Sc5Si3 (space group P63/mcm) by DFT-r2SCAN => V/N 20 Å3/atom